When Si3N4 (phase not stated) is measured, the mean surface energy is 1.8 J/m² (clean powder). According to PET-OMat-S (machine-learned potential), the (0001) surface of β-Si3N4 (P6_3/m) (7.3 Å film) has an E_surf of 2.72 J/m².